Computed values

We ran GGA-PBEsol on VRuNb2O8 (Immm) (-2% biaxial strain in the (001) plane) (remark: doubtful) and found that its magnetic moment is 0.03 μB per atom.
We ran r²SCAN+rVV10 on Cr2GeO4F2 (Pnma) (using the V2GeO4F2 cell parameters) and found that its magnetic moment is 0.67 μB per atom.
We ran optB88-vdW on SrPbRu2O6 (I-42m) (+1% biaxial strain in the (110) plane, other dimensions held) and found that its magnetic moment is 0.29 μB per atom.
When thortveitite-type dimanganese diphosphate (C2/m) is calculated with LDA+U, the magnetic moment is 0.91 μB per atom.
When Mn2Ni4InSb (R-3m) (+1% biaxial strain in the (0001) plane, other dimensions held) is calculated with GGA-PBE, the magnetic moment is 1.05 μB per atom.
When YFO (YFeO3) (R-3) is calculated with HSE, the magnetic moment is 0.00 μB per atom.
When Co3SeSn2Te (R3m) ((10-10) plane strained biaxially by -4.5%, remaining dimensions unchanged) is calculated with GGA-PBEsol, the magnetic moment is 0.00 μB per atom.
When a nanosheet of manganous bromide (MnBr2) (in-plane strain: +1.5%, biaxial) is calculated with LDA (VWN), the magnetic moment is 1.67 μB per atom.
We ran r²SCAN+rVV10 on ReW3Se4Te4 (P3m1) and found that its magnetic moment is 0.08 μB per atom.
When La2Co3 (Cmce) (uniaxial [001] strain of +2.4%, laterally clamped) is calculated with GGA-PBEsol, the magnetic moment is 0.37 μB per atom.
When WMn3Co4P4 (Pm) ((100) in-plane biaxial strain of +1.5%) is calculated with GGA-PBEsol, the magnetic moment is 0.84 μB per atom.
When MnPd2 (Pnma) (+1.5% [001] uniaxial strain) is calculated with DFT-LDA, the magnetic moment is 0.00 μB per atom.
When Fe6GaSn (P-6m2) (spins ferromagnetic) is calculated with GGA-PBE, the magnetic moment is 1.65 μB per atom.
When manganomanganic oxide (Mn3O4) (Fdd2) (-1.6% [001] uniaxial strain) is calculated with optB88-vdW, the magnetic moment is 0.00 μB per atom. Experiment gives unstrained Mn3O4 (spinel) a saturation moment per atom of 0.264 μB (4 K).
When FeWS3Se (P3m1) (at a pressure of 1 GPa) is calculated with rev-vdW-DF2, the magnetic moment is 0.28 μB per atom.
We ran DFT-LDA on B20 manganese silicide (P213) and found that its magnetic moment is 0.50 μB per atom. In experiments on MnSi (P213), the saturation moment per atom is 0.2 μB (magnetization measurement).
When a nanosheet of NiClI (in-plane strain: -1%, biaxial) is calculated with HSE03, the magnetic moment is 0.66 μB per atom.
We ran AM05 on FeCo3 (Pm-3m) and found that its magnetic moment is 1.85 μB per atom.
We ran GGA-PBEsol on ThCo2Sn2 (P4/nmm) (FM state) and found that its magnetic moment is 0.13 μB per atom.
When HfTi2VS8 (Pmmm) is calculated with HSE, the magnetic moment is 0.08 μB per atom.
When perovskite rubidium trifluoromanganate ((001) in-plane biaxial strain of -1.5%) is calculated with BLYP+U, the magnetic moment is 0.00 μB per atom.
We ran PBE+U on NaMn4Co3O12 (Im-3) and found that its magnetic moment is 1.00 μB per atom.
We ran GGA-PBEsol on KCrAs2O7 (C2) and found that its magnetic moment is 0.27 μB per atom.
When Mn5O8 (C2/m) is calculated with r²SCAN, the magnetic moment is 0.08 μB per atom.